## BaCa2S3 [Immm]
HSEsol results
remark: doubtful
m_e*: 0.40 m_e

## RhMg [R-3m]
MS1 results
density of electronic states g(E) within roughly 0.4 eV on either side of the Fermi level: 0.600 states/eV per atom

## Ba4Li3AgAs4 [Imm2]
r²SCAN+rVV10 results
remark: doubtful
m_e*: 0.39 m_e

## Pd3Zn [Pm-3m], +1.5% biaxial strain in the (001) plane
HSE12 results
density of electronic states g(E) within roughly 0.2 eV on either side of the Fermi level: 0.606 states/eV per atom
mean Fermi speed: 5.206 10⁵ m/s
E(ε) − E(0): -3.231 meV atom⁻¹
half-trace of the in-plane stress tensor (compression negative): -0.880 GPa